First-principles data

Ni2HoSi2 (space group #139) by r²SCAN -> electrical resistivity of a square nanowire 8 nm wide at 300 K (r2SCAN) 19.5 uOhm cm
Sc4SiPS2 (space group #139) by r²SCAN -> electrical resistivity of a square nanowire 8 nm wide at 300 K (r2SCAN) 33.9 uOhm cm
Y3GeSe2 (space group Immm) by r²SCAN -> electrical resistivity of a square nanowire 8 nm wide at 300 K (r2SCAN) 32.9 uOhm cm
Hf3Mg2N5 (space group #166) by r²SCAN -> electrical resistivity of a square nanowire 8 nm wide at 300 K (r2SCAN) 85.7 uOhm cm
Sc5MgO8 (space group #216) by r²SCAN -> electrical resistivity of a square nanowire 8 nm wide at 300 K (r2SCAN) 87.2 uOhm cm
Ga3Cu2Pr (space group #191) by r²SCAN -> electrical resistivity of a square nanowire 8 nm wide at 300 K (r2SCAN) 33.3 uOhm cm
Al7CuSc3Ge (space group #47) by r²SCAN -> electrical resistivity of a square nanowire 8 nm wide at 300 K (r2SCAN) 27.3 uOhm cm
NiSmC2 (space group #38) by r²SCAN -> electrical resistivity of a square nanowire 8 nm wide at 300 K (r2SCAN) 48.7 uOhm cm
Ta2V3Ge (space group P63/mmc) by r²SCAN -> electrical resistivity of a square nanowire 8 nm wide at 300 K (r2SCAN) 88.0 uOhm cm
CaNi2CuZn2 (space group Cmmm) by r²SCAN -> electrical resistivity of a square nanowire 8 nm wide at 300 K (r2SCAN) 14.5 uOhm cm
Zr4N3 (space group #194) by r²SCAN -> electrical resistivity of a square nanowire 8 nm wide at 300 K (r2SCAN) 39.8 uOhm cm
SmNiB4 (space group I4/mmm) by r²SCAN -> electrical resistivity of a square nanowire 8 nm wide at 300 K (r2SCAN) 54.1 uOhm cm